HSE06 predicts that Cu3Pt (Pm-3m) (+1% uniaxial strain along [110]) has a lowest q = 0 optical phonon frequency ν_opt (minus sign if imaginary) of 136.2 cm-1.
r2SCAN+D3(BJ)-ATM predicts that lanthanum dititanate (C2/m) has an E_f of -3.57 eV atom⁻¹.
PBEsol predicts that LiNa2Nb3O6 (Cm) has a harmonic mean of the directional hole effective masses of 0.688 m_0, an isotropic shear modulus μ (Hill approximation) of 89.60 GPa, an isotropic Young's modulus in the Voigt–Reuss–Hill (VRH) scheme of 223.3 GPa, a Γ-point frequency of the computational cell's topmost phonon branch of 631.4 cm-1, a mixing energy relative to LiNbO2 and NaNbO2 in the R3m structure of 19.11 meV/atom and a Voigt-Reuss-Hill Poisson ratio ν_VRH of 0.246.
PBEsol gives CdHg4S5 (Imm2) a lowest q = 0 optical phonon frequency ν_opt (minus sign if imaginary) of 23.41 cm-1.
r2SCAN predicts that zirconium monogermanide (Cmcm) (+1.5% biaxial strain in the (001) plane) has a length of lattice vector a of 3.887 Å, a cell length b of 10.30 Å, a c lattice constant of 3.818 Å, a D_calc of 7.123 g/cm^3, an average nearest-neighbor distance ⟨dNN⟩ of 2.702 Å and a d_min(Zr–first shell) of 2.768 Å.
PBEsol gives CaMgO5Zn3 (Imm2) a low-frequency dielectric constant of 8.6.
PET-MAD-S 1.6+D3(BJ) (machine-learned potential) gives H5NBr2 (Imm2) (remark: without LO-TO splitting) a highest optical phonon frequency at Γ of 3178 cm-1.
r2SCAN predicts that GaSi2Zr (I4/mmm) has an E_f of -0.25 eV atom⁻¹.
DD-r2SCANH+SOC gives beta-hafnium molybdate (+1% biaxial strain in the (001) plane) a calculated minimum direct band gap of 5.431 eV.
r2SCAN+rVV10 predicts that Mg2Pd2Y (I4/mmm) has an E_f of -0.61 eV atom⁻¹.
HSE06 predicts that Cd4S3Te (Amm2) has a calculated minimum direct band gap of 1.135 eV.
PET-OMat-S (machine-learned potential) gives CHf3N3Nb (P3m1) (remark: without LO-TO splitting) a highest optical phonon frequency at Γ of 684 cm-1.